Computed values

Q: What does r²SCAN+rVV10 give for cubic cesium silver bismuth chloride?
A: The shear modulus is 12 GPa and the Young's modulus is 32 GPa.